First-principles data

Crystal, Space group, Case, Functional, Remark, Result
monoclinic hafnium dioxide, P2₁/c, Al_{Hf}–Al_{Hf} pair, hybrid DFT (HSE06), the host may rearrange around Al_Hf–Al_Hf(+2); a lower state of Al_Hf–Al_Hf(+2) may be missing; the host may rearrange around Al_Hf(+1), "binding energy of the complex (Al_{Hf}¹⁺ + Al_{Hf}¹⁺ ⇌ (Al_{Hf}-Al_{Hf})²⁺, > 0 is attractive) 2.14 eV"
4H-SiC, P63mc, interstitial F next to interstitial F, hybrid DFT (HSE06), -, "binding energy of the complex (Fᵢ¹⁻ + Fᵢ¹⁺ ⇌ (Fᵢ-Fᵢ)⁰, > 0 is attractive) 1.70 eV; binding energy of the complex (Fᵢ¹⁻ + Fᵢ¹⁻ ⇌ (Fᵢ-Fᵢ)²⁻, > 0 is attractive) -0.43 eV"
monoclinic ZrO2, P21/c, Al on Zr's site next to Al on Zr's site, hybrid DFT (HSE06), the host may rearrange around Al_Zr–Al_Zr(+1); a lower state of Al_Zr–Al_Zr(+1) may be missing; the host may rearrange around Al_Zr(+1), "binding energy of the complex (Al_{Zr}⁰ + Al_{Zr}¹⁺ ⇌ (Al_{Zr}-Al_{Zr})¹⁺, > 0 is attractive) 2.40 eV"
quartz (silicon dioxide), P3₂21, F_{O}–V_{Si} pair, PBE0, v_Si(-3) may not be converged, "binding energy of the complex (F_{O}¹⁺ + V_{Si}³⁻ ⇌ (F_{O}-V_{Si})²⁻, > 0 is attractive) 5.94 eV"